With r²SCAN on r²SCAN+rVV10 geometries, we obtain for intact adsorbed acetylacetone (enol) on hydroxyl-terminated wurtzite ZnO(0001) with bridging OH at a surface density of 5.6 nm⁻² (surface coverage 0.92 nm⁻²) (remark: the slab has an unscreened polarization field; at best metastable, as a reacted form is lower; a bond of the surface opens) a shift of the vacuum level by the adsorbate (relative to the adsorbate-free surface) of 0.94 eV. With r²SCAN, we obtain for a Zn atom (bonded to 4 O; 2.69 Å from the defect) at interstitial H (charge +1; as a hydroxyl; nearest metals Zn at 2.4 Å, Zn at 2.5 Å, Zn at 2.6 Å, Zn at 2.7 Å and In at 2.7 Å) in amorphous indium zinc oxide with an atomic In:Zn ratio of 1:2 (remark: not checked against measurements; a learned potential made the glass; without the cell's charged background, about 0.2 eV higher per unit of positive charge; with the core hole its sign may differ) an initial-state Zn 1s binding-energy shift (relative to its element's mean in the defect-free film) of 0.01 eV and an initial-state Zn 1s binding-energy shift (relative to the same atom without the defect) of 0.13 eV. Calculations on a substrate-free ZrO2 film 6 cation layers thick, cut parallel to the (101) plane of the tetragonal P42/nmc crystal (hkl referred to a 3.6×3.6×5.2 Å cell, p(1×2) surface cell, clean surfaces, 2 Al substituting Zr and 1 O vacancy per 91 Å², dopants in the topmost cation layer) with r²SCAN+rVV10 (remark: not checked against measurements) yield a solution energy (taking up corundum and giving off monoclinic ZrO2) of 0.629 eV per Al and a change on doping in the vacuum-level step (face near the dopants minus far face) of 0.07 eV. With GGA-PBEsol, we obtain for Fe (Im-3m, #229) (pure shear stress on the (123) plane in the [-1-11] direction) a strain energy (at 18.7% shear strain) of 74.8 meV/atom, a strain energy (at 21% shear strain) of 88.6 meV/atom and a strain energy (at 24.5% shear strain) of 108.3 meV/atom. Calculations on Ir impurity in TiN (Fm-3m, #225) (Δμ_i ≤ 0 and vacancy E_f ≥ 0 as the only bounds on the rich limits, no limits from other compounds) with r²SCAN (remark: not checked against measurements) yield an equilibrium activation energy of diffusion as an interstitial, from its most stable site (Ti-rich) of 6.55 eV and an equilibrium activation energy of diffusion as an interstitial, from its most stable site (N-rich) of 7.80 eV. With HISS, we obtain for the Va_Ga–N_O center in monoclinic Ga2O3 (4 O around the Ga site (mean 1.84 Å) and 3 Ga around the O site (mean 1.91 Å), M = 1 μ_B for charge +3, 0 μ_B for charge +2, charge +2 in its metastable form) (remark: one charge is never the lowest (negative U); the same atoms are lower as another defect; it has rearranged away from the named sites; this method missed its lab check) a transition level above valence band (+3/+2) of 2.57 eV and a transition level below conduction band (+3/+2) of 2.82 eV. Calculations on interstitial H (charge +1) in amorphous Ga-Zn oxide (Ga:Zn = 1:1) with r²SCAN (remark: not checked against measurements; a learned potential made the glass; with the core hole its sign may differ; some sites include a lasting rearrangement of the glass) yield a scatter (1σ) of the initial-state O 1s binding-energy shift (among 32 sites, each averaged over the O other than a hydroxyl's within 4 Å of the defect, relative to the same atoms without it) of 0.09 eV. Calculations on an In atom (bonded to 6 O; 2.07 Å from the defect) at an O vacancy (charge +2; the missing O was bonded to 2 In and 2 Zn; nearest metals In at 2.1 Å, Zn at 2.4 Å, In at 2.6 Å, Zn at 2.8 Å and Zn at 2.8 Å) in amorphous oxide with a metal composition of In:Ga:Zn = 5:1:3 with LAK on r²SCAN geometries (remark: such values missed their lab check, which had only other elements; a learned potential made the glass; includes a lasting rearrangement of the glass) yield a quadrupole coupling C_Q of ¹¹⁵In of -264 MHz. Calculations on SiGe (F-43m) with Cd on 1.56% of the Si sites (3.7×10²⁰ cm⁻³) (ordered alloy, periodic array of neutral dopants, at the undoped r2SCAN lattice, no spin-orbit coupling) with LAK on r²SCAN geometries (remark: not checked against measurements; its carriers are neither clearly free nor bound) yield an energy of the conduction valley at L relative to the band edge (undoped host) of 0.451 eV and a change on doping in the energy of the conduction valley at L relative to the band edge of -0.007 eV. Calculations on the reaction 3/4 Co(s) + H2O2(g) → 1/4 Co3O4(s) + H2O(g) with rev-vdW-DF2 (remark: not checked against measurements) yield an electronic reaction energy of -3.06 eV, a reaction free energy with each gas at 1 bar (200 °C) of -2.92 eV, a reaction free energy with each gas at 1 bar (300 °C) of -2.89 eV and a reaction free energy with each gas at 1 bar (400 °C) of -2.86 eV. With ωB97X-D3(BJ), we obtain for the gas-phase reaction MoH2Cp2 + SiH(OSiH3)3 → MoH(Si(OSiH3)3)Cp2 + H2 (second reactant: a molecular model of a hydride; surface modeled: silica) an activation entropy at 298 K and 1 bar (from separated reactants, singlet path) of -176.7 J/(mol K) and a zero-point contribution to the activation enthalpy (from separated reactants, singlet path) of -9.1 kJ/mol. Calculations on the Zn_Si–Pt_Si center in c-Si (most stable configuration of each charge state) with DD-r²SCAN yield a transition level above valence band (0/-1) of 0.91 eV, a pressure coefficient of the transition level's height above the valence band (0/-1) of 12 meV/GPa and a pressure coefficient of the transition level's depth below the conduction band (0/-1) of -29 meV/GPa. Calculations on Be-doped Σ3 (112)[1-10] symmetric tilt grain boundary in bcc Mo (most stable solute configuration, Γ = 1/0.73 atoms/nm²) with r²SCAN yield a shortest Be-Mo distance from the solute of 2.60 Å, a Bader charge of the Be solute of 0.66 e and a Voronoi volume of the Be solute of 15.3 Å³. Calculations on an O atom (bonded to 2 In, 1 Ga and 1 Zn at 1.94 to 2.20 Å) in amorphous oxide with a metal composition of In:Ga:Zn = 3:2:1 (defect-free, melt-quenched sample 3) with r²SCAN with semicore states (remark: such values missed their lab check; a learned potential made the glass) yield a quadrupole coupling C_Q of ¹⁷O of -2.71 MHz. Calculations on one H2 molecule in silicon-rich a-SiN:H ([H] = 13 at.%, cell composition Si52N56H16) (most favorable site in one cell, center to nearest glass atom 2.73 Å before insertion, shortest contact after insertion 2.65 Å for H–H) with r²SCAN+rVV10 (remark: not checked against measurements; the glass is a bond-switching model) yield a solution energy (from the free gas, negative if bound) of -0.15 eV and a zero-point correction to the solution energy of 0.06 eV. Calculations on the reaction in which H2O2 in water oxidizes the indium–arsenic bond of the InAs model cluster In(OH)2(H2O)-AsH2 (+1 explicit H2O, [etchant] = 1 M, multi-step oxidation mechanism) with ωB97M-V/C-PCM//B3LYP-D4 (remark: this method missed its lab check; probably too high, as this functional overestimates saddles with a long O-O bond; the metal has fewer neighbors than in many solids, so may react far more easily than its film; the metal may hold too few waters; ωB97M-V's barriers on metals are below measured ones) yield a Gibbs energy barrier at 25 °C (largest rise from the reactants or any minimum reached first) of 128.9 kJ/mol and a log10 of the Eyring rate per bond in s⁻¹ (25 °C, 1 mol/L of etchant) of -9.8.